Simulation summary

At the DFT (r2SCAN) level, tetragonal TiNbSrBaO$_6$ (P4/nmm, No. 129) shows a ΔE$_f$ of -3.28 eV per atom.
At the PET-MAD-S 1.6 (machine-learned potential) level, Sn4Ge8Se3STe8 (P3m1) shows a ΔE$_f$ of -0.16 eV per atom.
According to WC, monoclinic GaIn$_5$PSb$_5$ (Cm, No. 8) has a ΔE$_f$ of -0.07 eV per atom.
According to PET-OMat-S+D3(BJ) (machine-learned potential), a two-dimensional crystal of BiSb$_3$Se$_6$ has a ΔE$_f$ of -0.24 eV per atom.
According to PET-MAD-S 1.6 (machine-learned potential), Sr2Pd3AuGe4 (C222) has a ΔE$_f$ of -0.68 eV per atom.
According to DFT-LDA, rhombohedral GaBAsSb (R3m, No. 160) has a ΔE$_f$ of 0.07 eV per atom.
At the DFT-LDA level, a sheet of TaMoS2Se2 (Cm) (1 layer) (remark: doubtful: it includes the strain energy of another functional's geometry) shows a ΔE$_f$ of -0.91 eV per atom.
At the LAK level, monoclinic Ni$_2$PdTiSi$_4$ (Pm, No. 6) (remark: doubtful: it includes the strain energy of another functional's geometry) shows a ΔE$_f$ of -0.21 eV per atom.
At the DFT (PBE) level, monoclinic Mo$_4$Nb$_3$ (C2/m, No. 12) shows a ΔE$_f$ of -0.11 eV per atom.
According to DFT-LDA, trigonal TiZr$_2$Ba$_3$O$_9$ (P-3m1, No. 164) (remark: doubtful: it includes the strain energy of another functional's geometry) has a ΔE$_f$ of -3.59 eV per atom.
At the DFT (PBE) level, monoclinic HfIn$_2$Sc$_4$MgO$_{12}$ (C2, No. 5) shows a ΔE$_f$ of -2.81 eV per atom.
According to PET-MAD-S 1.6 (machine-learned potential), orthorhombic SnPd$_2$Ge (Pmn2$_1$, No. 31) has a ΔE$_f$ of -0.45 eV per atom.